First-principles data

With r2SCAN+rVV10, we obtain for rhombohedral SrSnTe₂ in R3̄m a rms displacement along one axis at 298 K (Sr) of 0.112 Å, a rms displacement along one axis at 298 K (Sn) of 0.138 Å and a rms displacement along one axis at 298 K (Te) of 0.109 Å.